| Crystal | Symmetry | Theory | Formation energy [eV/atom] |
|---|---|---|---|
| NaNbO2F2 | Pc | DFT (r2SCAN) | -3.06 |
| BaRb2F4 | I-42d | DFT (r2SCAN) | -3.41 |
| Ge2HI | P3m1 | r2SCAN+rVV10 | -0.01 |
| TlNaSe2 | I41/amd | DFT (r2SCAN) | -0.66 |
| Y2PbO4 | Fd-3m | DFT (r2SCAN) | -3.03 |
| NbAs2S2 | P-3m1 | r2SCAN+D3 | -0.69 |
| SnIrNb | F-43m | DFT (r2SCAN) | -0.65 |
| Li4BH4I3 | P63mc | DFT (r2SCAN) | -0.87 |